Ti4Mo [I4/m]; GGA-PBEsol; mean density of states in a window of roughly ±0.4 eV centred on EF 1.494 states/eV per atom
cubic MgNbFe2 [Fm-3m, cubic]; HSE06 hybrid DFT; mean density of states in a window of roughly ±0.4 eV centred on EF 0.449 states/eV per atom; spin polarisation of the electronic states near the Fermi level -14.24 %; largest on-site spin moment 3.393 μ_B